DFT results

orthorhombic Ga4P3As [Amm2] was studied in GW (G0W0 from PBE), where its calculated smallest direct gap equals 1.880 eV.

Within LDA, trigonal S (sulfur) [P3121] (biaxial ε∥ = +1.5%, (0001) plane) is found to have a calculated smallest direct gap of 2.112 eV.

Ga2AlAs3 [P-4m2] (+3% biaxial strain in the (110) plane) was studied in r²SCAN0, where its calculated smallest direct gap equals 2.165 eV.

As measured, GaP0.2As0.8 (alloy, F-43m) has a band gap of 1.67 eV (polycrystal, 1e+17 carriers per cm³, 300 K, direct, electroreflectance). Within PBE+D3(BJ), tetragonal Ga5PAs4 [I-4] (+1.5% biaxial strain in (001), no Poisson relaxation) is found to have a calculated smallest direct gap of 0.199 eV.